Q: What does detailed balance with unit sticking on r2SCAN+rVV10//rev-vdW-DF2 give for Al(CH3)3 adsorbed on Al/Cu-terminated η2-CuAl(001) (axes b < c < a) (remark: the same calculation in rev-vdW-DF2 missed its lab check on binding energies)?
A: The desorption rate constant at 200 °C, log10(k/s⁻¹) is 2.9, the desorption rate constant at 300 °C, log10(k/s⁻¹) is 5.6 and the desorption rate constant at 400 °C, log10(k/s⁻¹) is 7.4.

Task: estimate the detailed balance with unit sticking on optB88-vdW//rev-vdW-DF2 result for SiH3CH3 adsorbed on Mo/Si-terminated tetragonal MoSi2(110) (remark: the same calculation in rev-vdW-DF2 missed its lab check on binding energies).
Answer: desorption rate constant at 200 °C, log10(k/s⁻¹) 3.0, desorption rate constant at 300 °C, log10(k/s⁻¹) 5.3 and desorption rate constant at 400 °C, log10(k/s⁻¹) 6.8

Q: What does detailed balance with unit sticking on r2SCAN+rVV10//rev-vdW-DF2 give for the Al(Me-amd)I2 adsorbate on Al-terminated NiAl(100) (Me-amd: N,N'-dimethylacetamidinate) (remark: the same calculation in rev-vdW-DF2 missed its lab check on binding energies; a bond is so stretched that an adsorbate may be little more than its pieces)?
A: The desorption rate constant at 200 °C, log10(k/s⁻¹) is -19.1, the desorption rate constant at 300 °C, log10(k/s⁻¹) is -12.0 and the desorption rate constant at 400 °C, log10(k/s⁻¹) is -7.1.

Task: estimate the detailed balance with unit sticking on r2SCAN+rVV10//rev-vdW-DF2 result for CH3NCH2* on Si-terminated Mo5Si3(110) (remark: the same calculation in rev-vdW-DF2 missed its lab check on binding energies).
Answer: desorption rate constant at 200 °C, log10(k/s⁻¹) -6.8, desorption rate constant at 300 °C, log10(k/s⁻¹) -2.4 and desorption rate constant at 400 °C, log10(k/s⁻¹) 0.7